- BaTiO<sub>3</sub> in the perovskite structure with 4 La and 4 Sc substituting for Ba and Ti, respectively, per 8 f.u., one SQS cell, zero stress, Cc symmetry: r²SCAN+rVV10 (remark: not checked against measurements) mean distance between scandium and its coordinating neighbours 2.080 angstrom, length of the shortest bond to any scandium atom 2.027 angstrom, effective number of nearest neighbors around Sc 5.9, largest scandium shift from the ideal position 0.05 angstrom, largest oxygen shift from the ideal position 0.46 angstrom